According to DD-PBE0 on HSE06 geometries, the complex formed by an O vacancy defect and Ga incorporated on the Zr sublattice in m-zirconium dioxide (charge -2, spin 1/2, on the O site with 3 Zr at a mean 2.09 Å, about C1 symmetry, nucleus: Zr with 7 O at 2.05 to 2.28 Å, 3.38 Å from the atom with the most spin) (remark: hardly checked against measurements for such a metal; much of the isotropic part may be the PAW potential's error; the isotropic part is numerically unsure by about 3 MHz; the orbital term is left out, and may be large; the isotropic part lacks core polarization) has an isotropic ⁹¹Zr hyperfine coupling a of 8.91 MHz.